A surface Zr atom (bonded to 6 O and H, and to C of the adsorbate; 1.5 Å below the adsorbate-free surface's top heavy atom) beside intact adsorbed Zr(NEtMe)4 on bare monoclinic ZrO2(-111) (coverage 0.75 per nm²) was studied in r2SCAN ΔSCF on r2SCAN+rVV10 geometries (remark: its lab check passed, but had no case like this; less sure for a transition metal in a compound), where its initial-state contribution to the Zr 3d5/2 core-level shift relative to the substrate peak equals -0.04 eV.